Computed values

* tetragonal VHf₂Ge₂ in P4/mbm: PET-OMat-S (machine-learned potential) bulk modulus B_0 145 GPa
* tetragonal AuLaBa₂ in P4mm: DFT (PBEsol) bulk modulus B_0 19 GPa
* rhombohedral PdPt₂Co₅ in R3m: PET-OMat-S (machine-learned potential) bulk modulus B_0 191 GPa
* monoclinic ZnHgS₂ in Cm: DFT (PBEsol) bulk modulus B_0 69 GPa
* delafossite copper scandium oxide in R3̄m: DFT (r2SCAN) bulk modulus B_0 150 GPa
* tetragonal GaPdNb in I4mm: PET-MAD-S 1.6 (machine-learned potential) bulk modulus B_0 170 GPa
* In4AlAs2Sb3 in Imm2: DFT (PBEsol) bulk modulus B_0 49 GPa
* tetragonal Ga₂Zr₂Hf in P4/mbm: DFT (PBEsol) bulk modulus B_0 126 GPa
* MnCoAlB2 in Amm2: DFT (r2SCAN) bulk modulus B_0 235 GPa
* tetragonal Ni₂Pt₃Co₂Fe in P4mm: DFT (PBEsol) bulk modulus B_0 243 GPa
* tetragonal VScYAsO₈ in I4̄m2: PET-OMat-S+D3(BJ) (machine-learned potential) bulk modulus B_0 138 GPa
* tetragonal GaAg₃Pd₄ in I4/mmm: MACE-MPA-0 (machine-learned potential) bulk modulus B_0 121 GPa
* monoclinic BaSbAsP in Cm: PET-OMAD-S (machine-learned potential) bulk modulus B_0 36 GPa
* orthorhombic BiNbTi₆ in Amm2: hybrid DFT (HSE06) bulk modulus B_0 123 GPa
* monoclinic ZrGe₃O₈ in P2: SevenNet-l3i5 (machine-learned potential) bulk modulus B_0 199 GPa
* Ta4Nb3 in R-3m: PET-OMAD-S (machine-learned potential) bulk modulus B_0 162 GPa
* tetragonal NpYH₄ in P4/mmm: DFT (PBEsol) bulk modulus B_0 87 GPa
* Ba2HgAsP in Cmc21: MACE-MPA-0 (machine-learned potential) bulk modulus B_0 35 GPa
* orthorhombic MgCs₂Br₃Cl in Immm: revPBE0 bulk modulus B_0 12 GPa
* hexagonal Ti₅Si₃O in P6₃/mcm: hybrid DFT (HSE06) bulk modulus B_0 181 GPa
* orthorhombic Pd₃Sb₂ in Ibam: DFT (PBEsol) bulk modulus B_0 127 GPa
* rhombohedral AuMn₂C in R3̄m: DFT (PBEsol) bulk modulus B_0 184 GPa
* rhombohedral Tc₂NaKCl₁₂ in R3̄m: PET-MAD-S 1.6 (machine-learned potential) bulk modulus B_0 13 GPa
* NiAg2Cu4 in I4mm: DFT (PBEsol) bulk modulus B_0 154 GPa